DFT results

## hexagonal KYAg10 (space group P6/mmm), +1.6% uniaxial strain along [1-100], other dimensions held
vdW-DF results
density of states within about 0.4 eV of the Fermi energy: 0.418 states/eV per atom

## trigonal GeScGa3Te7 (space group P3m1)
r²SCAN+rVV10 results
density of states within about 0.4 eV of the Fermi energy: 0.311 states/eV per atom

## monoclinic ordered Hf0.25Zr0.5Ti0.25Se2 (space group P2/m), -1% biaxial strain in the (100) plane
GFN1-xTB (tight binding) results
density of states within about 0.4 eV of the Fermi energy: 0.764 states/eV per atom

## trigonal TaNb2N3 (space group P3m1)
PBEsol results
density of states within about 0.4 eV of the Fermi energy: 0.314 states/eV per atom

## hexagonal Ti6AlSiC4 (space group P-6m2), +3% biaxial strain in the (0001) plane, other dimensions held
LDA results
remark: doubtful: the average over energy may be far from the value at the Fermi level itself, and can even change the other way
density of states within about 0.4 eV of the Fermi energy: 0.335 states/eV per atom

## orthorhombic ordered Hf0.25Zr0.375Ti0.375Si (space group Pmm2), at 12 GPa
optB88-vdW results
density of states within about 0.4 eV of the Fermi energy: 0.501 states/eV per atom

## hexagonal TaW3S6Te2 (space group P-6m2)
PBE+D3(BJ) results
density of states within about 0.4 eV of the Fermi energy: 0.211 states/eV per atom

## trigonal Pb3C2Ge (space group P3m1)
r2SCAN results
density of states within about 0.4 eV of the Fermi energy: 0.188 states/eV per atom